r²SCAN run on platinum dialuminide (Fm-3m, #225), fluorite-type structure, in biaxial tension in (111), equal strains in the plane, free along its normal (remark: past the first instability in r2SCAN) finished: mean in-plane true stress (at 8% biaxial strain) = 15.1 GPa, mean in-plane true stress (at 10% biaxial strain) = 18.1 GPa, mean in-plane true stress (at 12% biaxial strain) = 20.5 GPa, mean in-plane true stress (at 14% biaxial strain) = 22.4 GPa, mean in-plane true stress (at 16% biaxial strain) = 23.7 GPa, mean in-plane true stress (at 18% biaxial strain) = 24.4 GPa
r²SCAN run on zirconium(III) nitride (Fm-3m, #225), in biaxial tension in (111), equal strains in the plane, free along its normal (remark: past the first instability in r2SCAN) finished: mean in-plane true stress (at 20% biaxial strain) = -1.33 GPa
PBEsol run on gallium(III) antimonide (F-43m, #216), in biaxial tension in (111), equal strains in the plane, free along its normal finished: mean in-plane true stress (at 12% biaxial strain) = 8.08 GPa, mean in-plane true stress (at 14% biaxial strain) = 8.58 GPa, mean in-plane true stress (at 16% biaxial strain) = 8.90 GPa, mean in-plane true stress (at 18% biaxial strain) = 9.09 GPa, mean in-plane true stress (at 20% biaxial strain) = 9.15 GPa, mean in-plane true stress (at 22% biaxial strain) = 9.11 GPa
PBEsol run on aluminium arsenide (F-43m, #216), in biaxial tension in (111), equal strains in the plane, free along its normal finished: mean in-plane true stress (at 0.8% biaxial strain) = 1.24 GPa, mean in-plane true stress (at 2% biaxial strain) = 2.96 GPa, mean in-plane true stress (at 4% biaxial strain) = 5.52 GPa, mean in-plane true stress (at 6% biaxial strain) = 7.70 GPa, mean in-plane true stress (at 8% biaxial strain) = 9.47 GPa, mean in-plane true stress (at 10% biaxial strain) = 10.9 GPa